| Formula | Symmetry | Functional | Density of electronic states g(E) within roughly 0.2 eV on either side of the Fermi level [states/eV per atom] |
|---|---|---|---|
| TiTa3Mo4 | No. 35 | LAK | 0.893 |